DFT results

crystal	symmetry	functional	result
Ti2NbC	C2/m	r²SCAN	quadrupole coupling size (Nb) 43.0 MHz; highest NQR line (Nb) 6.85 MHz; field gradient Vzz (C) 0.56 ×10²¹ V/m²; field gradient's asymmetry (C) 0.75
Sr2MgIn4Ga3	P-4m2	r²SCAN	interband ε2 (3 eV) 18; interband ε2 (5 eV) 4.4